Calculated properties

According to DFT-r2SCAN, an In atom (bonded to 5 O; 2.53 Å from the defect) at interstitial H (charge +1; as a hydroxyl; nearest metals Zn at 2.3 Å, In at 2.5 Å, Zn at 2.8 Å, In at 2.9 Å and Zn at 3.1 Å) in amorphous InGaZnO$_{4}$ generated with a cooling rate of 270 K/ps (remark: not checked against measurements; a learned potential made the glass; without the cell's charged background, about 0.2 eV higher per unit of positive charge; with the core hole its sign may differ) has an initial-state In 1s binding-energy shift (relative to its element's mean in the defect-free film) of 0.04 eV and an initial-state In 1s binding-energy shift (relative to the same atom without the defect) of 0.35 eV.